At the DFT-HSE06 level, a N interstitial defect in c-Si (charge 0, spin 1/2, about Cs symmetry, nucleus: Si with 4 Si at 2.33 to 2.36 Å, 3.72 Å from the atom with the most spin, mean of 2 alike) (remark: the isotropic part lacks core polarization) shows an isotropic part of the ²⁹Si hyperfine tensor of -24.6 MHz and an anisotropic ²⁹Si hyperfine constant b (A∥ = a + 2b) of -3.35 MHz.

According to r2SCAN on HSE06 geometries, F on C's site next to a vacancy of C in 4H-SiC (P63mc) (4H polytype, charge 0, spin 1/2, on the quasi-cubic site of C and the quasi-cubic site of C, about C1 symmetry, nucleus: Si with 3 C at 1.88 to 1.96 Å and 1 Si at 2.43 Å, 2.96 Å from the atom with the most spin) (remark: the isotropic part lacks core polarization) has an isotropic part of the ²⁹Si hyperfine tensor of -63.3 MHz and an anisotropic ²⁹Si hyperfine constant b (A∥ = a + 2b) of -3.59 MHz.